Calculated properties

r²SCAN on HSE06 geometries run on AlN, vacancy-Sc pair (V_Al–Sc_Al), charge -2, spin 1/2, about C1 symmetry, nucleus: Al with 4 N at 1.86 to 1.89 Å, 1.89 Å from the atom with the most spin (remark: the isotropic part lacks core polarization) finished: ²⁷Al isotropic hyperfine coupling constant = -25.6 MHz, ²⁷Al dipolar hyperfine coupling b (A∥ = a_iso + 2b) = 1.06 MHz
PBEsol on HSE06 geometries run on sapphire (Al2O3), H-Ca pair (H_i–Ca_Al), charge +2, spin 1, about C1 symmetry, nucleus: Al with 6 O at 1.80 to 2.19 Å, 2.19 Å from the atom with the most spin (remark: the isotropic part lacks core polarization) finished: ²⁷Al isotropic hyperfine coupling constant = -6.97 MHz, ²⁷Al dipolar hyperfine coupling b (A∥ = a_iso + 2b) = 0.08 MHz